r2SCAN meta-GGA predicts that a (010) film of VMo3 (about 9 Å thick ({110} on the underlying cubic axes), with Ti for the outermost V) has a work function of 4.6 eV.
GGA-PBEsol predicts that the (11-20) Al2PAs surface in P-6m2, no. 187 (7.3 Å film) has a work function of 5.5 eV.
HSE06 hybrid DFT predicts that the (11-20) surface of BaNi3 in R-3m (6.1 Å film) (remark: doubtful) has a work function of 2.6 eV.
r2SCAN+rVV10+SOC predicts that the (110) PtIrGe4 surface in I4_1/amd, no. 141 (8.4 Å film) has a work function of 4.9 eV.
r2SCAN meta-GGA predicts that the (110) AgY2Se surface in Cmcm, no. 63 (11.7 Å film) has a work function of 2.8 eV.
r2SCAN meta-GGA predicts that the (10-10) CoW surface in R-3m, no. 166 (3.9 Å film) has a work function of 4.4 eV.
SCAN+rVV10 gives the (110) PtTa surface in P4/nmm, no. 129 (14.2 Å film) a work function of 5.0 eV.
GGA-PBEsol gives the (100) ZnNiPt2 surface in I4/mmm, no. 139 (9.7 Å film) a work function of 5.2 eV.